First-principles data

1. Sc-Zr-Rh-Zn compound ScZr<sub>2</sub>Rh<sub>4</sub>Zn (space group R-3m), (11-20)-oriented surface, 11.2 Å slab: HSE06 hybrid DFT computed energy gap 0.00 eV
2. CrB-type YGe (space group Cmcm), (100) surface, 10.6 Å film: optPBE-vdW workfunction 3.91 eV